Computed values

With r²SCAN with spin-orbit coupling, we obtain for Hg3GaOF7 in P3m1 a VB-edge spin splitting Δv from r2SCAN of 24 meV, a valence-band-edge Rashba constant calculated with r²SCAN of 0.15 eV Å, a r2SCAN spin splitting at the conduction band minimum of 1 meV, a r2SCAN Rashba coefficient αR at the CBM of 0.08 eV Å and a single-axis share of the spin texture at the conduction band minimum in r²SCAN of 50 %.